First-principles data

Q: What does r2SCAN+rVV10 give for AlGaN2(100) [Pmc21] [wurtzite (11-20)] covered by ZrW2(110) [Fd-3m] (remark: this method failed a lab check: work of separation)?
A: The separation work is 3.27 J m⁻².

Q: What does r2SCAN+rVV10 give for Al2O3(01-12) [R-3c] covered by SrCN2(11-20) [R-3m], lattice match 2?
A: The separation work is 1.03 J m⁻², the minimum distance across the interface d_min is 2.00 Å and the interfacial dipole energy is -2.06 eV.